First-principles data

Compound & Case & Theory & Shortest bonded Ta–F distance [Å] & Largest tantalum–fluorine bond distance [Å] & Ta–OH distance [Å] \\
\hline
[TaF$_5$(OH)]⁻(aq) & singlet with an octahedral ligand arrangement & B3LYP-D4/C-PCM with no outer waters & 1.941 & 1.960 & 1.880 \\